Compound & Symmetry & Functional & Remark & Magnetization M [μ_B/atom] \\
\hline
monoclinic Li$_{3}$WO$_{3}$F$_{3}$ & P2$_{1}$/m & r2SCAN+rVV10 & - & 0.0 \\
tetragonal LaPdAs & I4$_{1}$md & r2SCAN meta-GGA & - & 0.0 \\
FeMoO₄Cl & P4/nmm & r2SCAN+rVV10 & - & 0.0 \\
AuCrF6 & P-1 & r2SCAN+U & - & 0.0 \\
monoclinic Ni$_{5}$O$_{6}$ & C2/m & r2SCAN+U & - & 0.0 \\
orthorhombic Mo$_{2}$CoP$_{2}$ & Pnma & r2SCAN meta-GGA & - & 0.0 \\
orthorhombic La$_{3}$SbSe$_{3}$ & P222$_{1}$ & HSEsol & - & 0.0 \\
tetragonal V$_{3}$Cr$_{2}$C$_{2}$H$_{4}$ & I4/mmm & GGA-PBE & - & 0.0 \\
tetragonal Os$_{2}$Si$_{3}$C & I$\bar{4}$m2 & r2SCAN meta-GGA & - & 0.0 \\
monoclinic Na$_{3}$Ba$_{2}$V$_{2}$Se$_{8}$ & P2 & r2SCAN meta-GGA & - & 0.0 \\
C3H3S2Br & P21/m & r2SCAN+D4 & - & 0.0 \\
SmCu2O4 & C2/c & GGA-PBE & 4f moments left out & 0.0 \\
rhombohedral Na$_{6}$LiF$_{7}$ & R$\bar{3}$ & GGA-PBE & - & 0.0 \\
rhombohedral AgAlSe$_{2}$ & R$\bar{3}$m & r2SCAN meta-GGA & - & 0.0 \\
brownmillerite Ca$_{2}$Al$_{2}$O$_{5}$ & - & GGA-PBE & - & 0.0 \\
cubic ZrNi$_{4}$Sn & F$\bar{4}$3m & GGA-PBEsol & - & 0.0 \\
tetragonal PbBiO$_{2}$Cl & P4/mmm & r2SCAN+rVV10 & - & 0.0 \\
tetragonal LuNpO$_{4}$ & P4/mmm & r2SCAN meta-GGA & the magnetic order is undecided & 0.3 \\
NaPtPb & Pnma & r2SCAN meta-GGA & - & 0.0 \\
tetragonal MoOs$_{3}$Si$_{2}$ & P4/mmm & r2SCAN meta-GGA & - & 0.0 \\
tetragonal MgNiO$_{2}$ & P4/mmm & HSE06+D3 & - & 0.0 \\
hexagonal LiZnSb & - & r2SCAN meta-GGA & - & 0.0 \\
tetragonal RbCuF$_{4}$ & P4/mbm & GGA-PBE & - & 0.0 \\
tetragonal EuBe$_{2}$N$_{2}$ & I4/mcm & r2SCAN meta-GGA & - & 1.4 \\